First-principles data

With optB88-vdW, we obtain for Al3GaAsSb3 (space group Pmm2) an energy relative to the composition-weighted average of Ga4AsSb3 and Al4AsSb3 in their Pmm2 forms of 11.04 meV/atom.
With HSE12, we obtain for Al2Ga2AsSb3 (space group Pmm2) (remark: doubtful: it includes the strain energy of another functional's geometry) an energy relative to the composition-weighted average of Ga4AsSb3 and Al4AsSb3 in their Pmm2 forms of 3.052 meV/atom.